Computed values

compound; system; method; remark; incorporation energy (negative if favourable) [eV]
unpassivated, adsorbate-free Si(001) surface, 2×1; reaction Ge (adatom) + Si (top layer) → Ge (top layer) + Si (adatom) (incorporation of an adatom), 2.36 nm² cell; r²SCAN+rVV10; not checked against measurements; 0.02
clean Si(001)-2×1, strained by +1.5% in its plane; reaction Bi (adatom) + Si (top layer) → Bi (top layer) + Si (adatom) (incorporation of an adatom), 2.44 nm² cell; r²SCAN+rVV10; "not checked against measurements; includes a change in the dimers' buckling and spins; includes a rearrangement of the surface"; -0.16
unpassivated clean AlN(11-20) surface; reaction Be (adatom) + Al (top layer) → Be (top layer) + Al (adatom) (incorporation of an adatom), 1.07 nm² cell; RPBE//r²SCAN+rVV10; not checked against measurements; -0.65
clean strained-Si (001) surface (2×1, +1.5% in-plane strain); reaction Te (adatom) + Si (top layer) → Te (top layer) + Si (adatom) (incorporation of an adatom), 2.44 nm² cell; r²SCAN+rVV10; "not checked against measurements; includes a change in the dimers' buckling and spins"; 0.44
clean strained-Si (001) surface (2×1, +1.5% in-plane strain); reaction S (adatom) + Si (top layer) → S (top layer) + Si (adatom) (incorporation of an adatom), 2.44 nm² cell; HSE06-D3(BJ)//r²SCAN+rVV10; not checked against measurements; 0.95
clean InP(110); reaction Be (adatom) + In (top layer) → Be (top layer) + In (adatom) (incorporation of an adatom), 1.47 nm² cell; HSE06-D3(BJ)//r²SCAN+rVV10; not checked against measurements; -1.81
clean strained-Si (001) surface (2×1, −3.0% in-plane strain); reaction Ga (adatom) + Si (top layer) → Ga (top layer) + Si (adatom) (incorporation of an adatom), 2.22 nm² cell; HSE06-D3(BJ)//r²SCAN+rVV10; not checked against measurements; 0.23
unpassivated clean GaN(11-20) surface; reaction Al (adatom) + Ga (top layer) → Al (top layer) + Ga (adatom) (incorporation of an adatom), 1.14 nm² cell; rev-vdW-DF2//r²SCAN+rVV10; "not checked against measurements; includes a rearrangement of the surface"; -1.73
clean Si(001)-2×1 terminated by a monolayer of As; reaction Sn (adatom) + As (top layer) → Sn (top layer) + As (adatom) (incorporation of an adatom), 2.36 nm² cell; HSE06-D3(BJ)//r²SCAN+rVV10; not checked against measurements; 1.03
clean AlN(10-10); reaction Sc (adatom) + Al (top layer) → Sc (top layer) + Al (adatom) (incorporation of an adatom), 1.23 nm² cell; HSE06-D3(BJ)//r²SCAN+rVV10; not checked against measurements; -0.61
unpassivated, adsorbate-free Ge(001) surface, 2×1; reaction Al (adatom) + Ge (top layer) → Al (top layer) + Ge (adatom) (incorporation of an adatom), 2.56 nm² cell; RPBE//r²SCAN+rVV10; not checked against measurements; -0.17
clean Ge(001)-2×1; reaction Sn (adatom) + Ge (top layer) → Sn (top layer) + Ge (adatom) (incorporation of an adatom), 2.56 nm² cell; rev-vdW-DF2//r²SCAN+rVV10; not checked against measurements; 0.13
clean Si(001)-2×1, with its top layer of As; reaction Ga (adatom) + As (top layer) → Ga (top layer) + As (adatom) (incorporation of an adatom), 2.36 nm² cell; HSE06-D3(BJ)//r²SCAN+rVV10; not checked against measurements; -0.14
unpassivated clean AlN(11-20) surface; reaction In (adatom) + Al (top layer) → In (top layer) + Al (adatom) (incorporation of an adatom), 1.07 nm² cell; RPBE//r²SCAN+rVV10; not checked against measurements; 2.73
pristine (110) facet of InP; reaction Sb (adatom) + P (top layer) → Sb (top layer) + P (adatom) (incorporation of an adatom), 1.47 nm² cell; rev-vdW-DF2//r²SCAN+rVV10; "not checked against measurements; includes a rearrangement of the surface"; 0.33
clean strained-Si (001) surface (2×1, −1.5% in-plane strain); reaction C (adatom) + Si (top layer) → C (top layer) + Si (adatom) (incorporation of an adatom), 2.29 nm² cell; r²SCAN+rVV10; not checked against measurements; -0.71
clean Si(001)-2×1 terminated by a monolayer of As; reaction Al (adatom) + As (top layer) → Al (top layer) + As (adatom) (incorporation of an adatom), 2.36 nm² cell; RPBE//r²SCAN+rVV10; not checked against measurements; 0.12
unpassivated clean AlAs(110) surface; reaction Sb (adatom) + As (top layer) → Sb (top layer) + As (adatom) (incorporation of an adatom), 1.36 nm² cell; RPBE//r²SCAN+rVV10; not checked against measurements; 0.50
unpassivated clean InN(11-20) surface; reaction Ga (adatom) + In (top layer) → Ga (top layer) + In (adatom) (incorporation of an adatom), 1.40 nm² cell; HSE06-D3(BJ)//r²SCAN+rVV10; "not checked against measurements; includes a rearrangement of the surface; its electronic state is in doubt"; -1.49
clean strained-Si (001) surface (2×1, −1.5% in-plane strain); reaction P (adatom) + Si (top layer) → P (top layer) + Si (adatom) (incorporation of an adatom), 2.29 nm² cell; r²SCAN+rVV10; not checked against measurements; -0.45
clean AlN(11-20); reaction Si (adatom) + Al (top layer) → Si (top layer) + Al (adatom) (incorporation of an adatom), 1.07 nm² cell; HSE06-D3(BJ)//r²SCAN+rVV10; "not checked against measurements; includes a rearrangement of the surface"; -0.51
clean strained-Si (001) surface (2×1, +1.5% in-plane strain); reaction Sn (adatom) + Si (top layer) → Sn (top layer) + Si (adatom) (incorporation of an adatom), 2.44 nm² cell; r²SCAN+rVV10; not checked against measurements; 0.17
clean Ge(001)-2×1; reaction P (adatom) + Ge (top layer) → P (top layer) + Ge (adatom) (incorporation of an adatom), 2.56 nm² cell; RPBE//r²SCAN+rVV10; not checked against measurements; -0.36